{"compound": "wurtzite Al0.67Sc0.33N with C and O substituting for 4.17% and 4.17% of the anions, respectively", "system": "fully relaxed, one Al32Sc16C2N44O2 SQS, uniform switching through the layered hexagonal (P6_3/mmc) structure", "method": "r2SCAN", "remark": "not checked against measurements", "activation barrier for ferroelectric switching [meV per formula unit]": 97.0, "total energy change on polarization reversal with the dopant configuration frozen [meV per formula unit]": 22.5, "Psp (half the switching charge along c) [μC/cm2]": 104.9}